First-principles data

amorphous 3:1:2 indium-gallium-zinc oxide (quenched, defect-free, sample ID 7) was studied in r2SCAN ΔSCF (remark: such values missed their lab check; a learned potential made the glass), where its change in the site-averaged binding-energy spacing ΔE_B(O 1s − In 3d) on going from crystalline In2O3 to the sample equals 0.00 eV, its offset of the mean oxygen 1s minus gallium 2p binding-energy difference from the crystalline beta-Ga2O3 value equals -0.44 eV and its change in the site-averaged binding-energy spacing ΔE_B(O 1s − Zn 2p) on going from crystalline ZnO to the sample equals -0.44 eV.
Within r2SCAN-D4//ωB97X-D3(BJ), the gas-phase ion-pair formation e⁻ + Cu(acac)(CO) → Cu(acac)⁻ + CO⁺ + e⁻ (acac: acetylacetonato) (remark: not checked against measurements) is found to have a 0 K thermochemical threshold energy of 15.39 eV.
Within LAK on r2SCAN geometries, an In atom (bonded to 5 O; 2.50 Å from the defect) at interstitial H (charge -1; as a hydroxyl; nearest metals Zn at 2.3 Å, Zn at 2.3 Å, In at 2.5 Å, Zn at 2.6 Å and Zn at 2.6 Å) in amorphous In-Zn oxide (In:Zn = 1:5) (remark: such values missed their lab check, which had only other elements; a learned potential made the glass; it may ionize in a larger cell; metals trap two of the electrons, and in HSE06 such forms are almost never as stable as charge +1; includes a lasting rearrangement of the glass) is found to have a ¹¹⁵In nuclear quadrupole coupling constant (C_Q) of 168 MHz.
Within B2GP-PLYP-D3(BJ)//ωB97X-D3(BJ), the reaction CHF2I(g) + e⁻ → CF2I(g) + H⁻(g) (remark: not checked against measurements) is found to have a 0 K thermochemical threshold energy of 3.57 eV.
The O atom (of those within 4 Å) whose 1s level changes most at interstitial H (charge -1) in amorphous 2:1:1 indium-gallium-zinc oxide was studied in HSE06 ΔSCF on r2SCAN geometries (remark: not checked against measurements; a learned potential made the glass; without the cell's charged background, about 0.2 eV higher per unit of positive charge; some sites include a lasting rearrangement of the glass; most sites probably have a lower form), where its ΔE_B(O 1s) relative to the O average in the defect-free film (mean of the 3 sites coordinated to 1 In, 1 Ga and 1 Zn) equals -0.31 eV.
An O atom (bonded to 1 In and 2 Ga; 3.87 Å from the defect) at an O vacancy (charge +2; the missing O was bonded to 3 In and 1 Zn; nearest metals Zn at 1.7 Å, In at 2.2 Å, In at 2.3 Å, Ga at 3.1 Å and Ga at 3.3 Å) in amorphous InGaZnO4 was studied in DFT-r2SCAN (remark: not checked against measurements; a learned potential made the glass; includes a lasting rearrangement of the glass; without the cell's charged background, about 0.2 eV higher per unit of positive charge; with the core hole its sign may differ), where its initial-state O 1s core-level binding energy shift relative to the O average in the defect-free film equals 0.17 eV and its initial-state ΔBE(O 1s) vs. the same atom without the defect equals 0.29 eV.
Within DFT-r2SCAN, oxygen vacancy with incorporated hydrogen near the interface between amorphous HfO2 and the amorphous In3GaZn2O8 beneath it (within non-crystalline In3GaZn2O8, 0.5 Å from interface no. 1) (remark: one site in one model; one charge is only metastable; the passivant doesn't stay bonded at the defect; the same calculation in HSE06 missed its lab check) is found to have an ε(+3/+2) − E_VBM, a-In3GaZn2O8 of 1.26 eV.
Butylamine adsorbed on clean TiN(100) (lateral cell area: 1.16 nm²) was studied in optB88-vdW//r2SCAN+rVV10 (remark: not checked against measurements), where its molecular adsorption energy (negative if bound) equals -1.32 eV.
Ba on Ga's site in wurtzite GaN in P63mc (with the pure elements as reservoirs) was studied in rev-vdW-DF2 with HSE06 band edges (remark: not converged with the cell's size; not checked against measurements), where its formation energy for E_F in the middle of the band gap equals 3.97 eV and its most stable charge state with the Fermi level at midgap equals -1 e.
Within HSE06 (relaxed in HSE06), N_O in amorphous In-Ga-Zn-O (In:Ga:Zn = 5:1:3) (on O site, pre-defect bond distances to Ga/Zn/Zn = 1.85/1.94/1.95 Å) (remark: a learned potential made the glass; not checked against measurements, and a related check on crystals missed; one site in one model) is found to have an effective correlation energy U of -0.03 eV.
Within RPBE-D3//r2SCAN+rVV10, (2,4-dimethylpentadienyl)(ethylcyclopentadienyl)ruthenium adsorbed on diamond(100)-(2×1), with one H on each dimer atom (undissociated, 0.99 molecules/nm²) (remark: not checked against measurements) is found to have a ΔE_ads (negative means binding) of -0.70 eV.
Within r2SCAN+rVV10, the reaction Hf* + F* + SiBr4(g) → HfBr* + SiFBr3(g) at a top Hf atom (originally bonded to 5 F and 1 O) on a-HfO2 with an areal fluorine density of 6.7×10¹⁴ cm⁻² (lateral cell area of 1.19 nm²) (remark: not checked against measurements; one patch of a glass that a learned potential made; the surface is metastable, as it has a lower form) is found to have a reaction energy of the ligand's uptake of -0.39 eV.
A Si atom (bonded to 3 Si at 2.38 to 2.43 Å; 0.0 Å from the defect's centre; 0.2 Å into the Si from the interface) at a Si dangling bond (backed by three Si) (charge -1; 0.2 Å into the Si from the interface) in a stack of Al2O3 on (001) silicon was studied in DFT-HSE06 (remark: one small model of the interface), where its ground-state intrinsic atomic orbital (IAO) charge on the silicon atom equals -0.32 e.
Within HISS, interstitial Si in 4H-SiC in P63mc (net spin 1 μB at charge +1 and 0 μB at charge 0) (remark: a lower state was found; one charge is never the lowest (negative U)) is found to have a ΔQ (+1/0) of 0.89 amu^½ Å and a largest atomic displacement between the +1 and 0 charge states of 0.07 Å.
The reaction O-H* + MoOCl4 → O-MoOCl3* + HCl at a full inhibitor layer of acetylacetone (enol) (bound by Hacac + OH* → C5H7O2* + H2O; 3.6 per nm²), less one molecule per cell, on amorphous Al2O3 with 7.2 OH per nm² (1.11 nm² cell) was studied in optB88-vdW//r2SCAN+rVV10 (remark: not checked against measurements; one patch of a glass that a learned potential made; the slab has a lower form), where its E(adsorbed products) − E(separated reactants) equals -1.10 eV and its reaction energy between isolated reactants and isolated products equals -0.72 eV.
gaseous YO (name: yttrium monoxide) was studied in ωB97M-V//ωB97X-D3(BJ), where its E(cation//cation) − E(cation//neutral) equals -0.06 eV and its energy change on structural relaxation of the anion after vertical electron attachment equals -0.03 eV.